Simulation summary

When Sc on Hf's site in monoclinic HfO2 (space group P21/c) (charge +1, spin 1, about C1 symmetry, nucleus: O with 3 Hf at 2.05 to 2.20 Å, 4.03 Å from the atom with the most spin) is calculated with hybrid DFT (HSE06) (remark: a lower, rearranged state exists), the ¹⁷O principal hyperfine coupling constant (smallest in magnitude) is -0.85 MHz, the ¹⁷O principal hyperfine coupling constant (middle by magnitude) is -1.18 MHz, the largest-magnitude principal value of the ¹⁷O hyperfine tensor is -26.9 MHz and the core contribution to the ¹⁷O Fermi contact term is 7.25 MHz.